Computed values

## lithium barium arsenide LiBaAs (space group P-6m2, hexagonal), at 1.5 GPa
DFT (LDA) results
volume per atom: 24.7 Å3/atom